DFT results

[HISS] near-interface Si dangling bond (three N neighbours) with an extra Br, Si₃N₄ on polar-face GaN, 1.0 Å deep in a-Si₃N₄ on N-face GaN (0001̄), interface 2 (remark: one site in one model; a lower structure may be missing; the defect moves or rebonds away from this site; the same calculation in HSE06 missed its lab check): trap energy ET − EV for the +1/0 transition, with respect to the GaN valence band = 2.08 eV
[HSE06] a Ga vacancy near the interface of SiO2 on GaN(1-100), 6.3 Å into the GaN from interface 1, at a site bonded to 4 N (remark: one site in one model; a metastable level; a broken-symmetry spin state; this method missed its lab check): trap energy ET − EV for the +1/0 transition, with respect to the GaN valence band = 0.71 eV, Ec − E(+1/0), GaN = 2.50 eV, Fermi level above the amorphous SiO₂ VBM at which charge states +1 and 0 have equal formation energy = 1.61 eV, conduction band minimum of amorphous SiO₂ minus the (+1/0) charge transition level = 5.87 eV
[TASK] Mg_Ga defect near the Al₂O₃-on-GaN(0001) interface, distance from interface 1 3.5 Å, within GaN, (0001) Ga-face in contact with Al₂O₃ (remark: one site in one model; one charge is only metastable; involves a charge at which the stack's own anions bond to each other; the same calculation in HSE06 missed its lab check): trap energy ET − EV for the +1/0 transition, with respect to the GaN valence band = -0.58 eV, trap energy ET − EV for the +1/-1 transition, with respect to the GaN valence band = -0.37 eV
[r²SCAN] interstitial H near the interface of Al2SiO5 on GaN(0001), 2.8 Å into the amorphous Al2SiO5 from interface 2, the N face, (000-1), of GaN against Al2SiO5, bonded to 1 O at charge +1, bonded to 1 Al at charge -1 (remark: one site in one model; a metastable level in HSE06; not converged with the cell's size; the same calculation in HSE06 missed its lab check): trap energy ET − EV for the 0/-1 transition, with respect to the GaN valence band = 1.06 eV